First-principles data

When Mg2PtGe2 [C2/m] is calculated with r²SCAN, the mean Bader charge on magnesium atoms is 1.62 e, the mean Bader charge on platinum atoms is -1.86 e and the mean Bader charge on germanium atoms is -0.69 e. When SrZn2GaGe [Imm2] is calculated with r²SCAN, the mean Bader charge on strontium atoms is 1.37 e, the mean Bader charge on zinc atoms is -0.17 e, the mean Bader charge on gallium atoms is -0.09 e and the mean Bader charge on germanium atoms is -0.95 e. We ran r2SCAN+U+rVV10 on ordered Rb1.5Li0.5MnBr4 [P-3m1] and found that its mean Bader charge on rubidium atoms is 0.87 e, its mean Bader charge on lithium atoms is 0.91 e, its mean Bader charge on manganese atoms is 1.30 e and its mean Bader charge on bromine atoms is -0.77 e. We ran r²SCAN on Fe3Co5 [C2] and found that its mean Bader charge on iron atoms is 0.22 e and its mean Bader charge on cobalt atoms is -0.13 e.